Computed values

α-CuInSe₂(110), 8.3-Å-thick slab
functional: DFT (PBE)
electron affinity: 4.42 eV
measured: CuInSe2 (I-42d): electron affinity 4.58 eV

NbAs2 (C2/m), (100) surface, 4.1 Å film
functional: DFT (PBEsol)
average nearest-neighbor distance ⟨dNN⟩: 2.560 Å
film thickness measured between the outermost atomic centers: 3.307 Å
min. internuclear distance: 2.524 Å

tetragonal MgSn₃O₄ (I4mm)
functional: SevenNet-0+D3(BJ) (machine-learned potential)
elastic stiffness constant C44: 3.42 GPa
VRH Poisson's ratio: 0.293

orthorhombic LuYAl₂O₆ (Imm2), neutral vacant Lu site (Vac_Lu), vs. pure elements, 40 atoms/cell
functional: DFT (PBE)
remark: doubtful
energy of formation: 11.89 eV